Computed values

The Si-O pair (Si$_\text{Ga}$–O$_\text{i}$) in indium gallium zinc oxide (No. 10) (ordered rows of Ga and Zn, defect charge +1, C1 (pseudo-Cs) symmetry) was studied in r2SCAN meta-GGA, where its O-O bond distance at the defect site equals 1.438 Å, its interatomic distance d_Si–O from the defect Si, averaged over 4 adjacent O atoms equals 1.713 Å and its total spin magnetic moment equals 0 μB. The Ge-O pair (Ge$_\text{Si}$–O$_\text{i}$) in alpha-quartz silicon(IV) oxide (No. 154) (C1 geometry, q = +2) was studied in PBEsol at r²SCAN's lattice, where its O-O bond distance at the defect site equals 1.235 Å. An O atom (bonded to O, and to Ru of the surface) of intact adsorbed O3 on O-precovered Ru(0001) (0.25 ML, hcp sites, 2×2) (adsorption density 0.99 nm⁻²) was studied in r²SCAN+rVV10 (remark: at best metastable, as a reacted form is lower), where its O-O bond distance equals 1.38 Å, its oxygen–ruthenium bond distance to the surface equals 1.95 Å and its perpendicular height above the outermost heavy atom of the adsorbate-free substrate equals 0.8 Å. Within r²SCAN+rVV10, an O atom (in O2; bonded to O, and to Ge of the surface; one of 2 alike) of reacted O3 (split into O (on Ge) and O2 (on Ge)) on p(2×2) asymmetric-dimer reconstruction of clean Ge(100) (adsorption density 0.78 nm⁻²) (remark: other products may be lower) is found to have an O-O bond distance of 1.47 Å, an oxygen–germanium bond distance to the surface of 1.83 Å and a perpendicular height above the outermost heavy atom of the adsorbate-free substrate of -0.1 Å.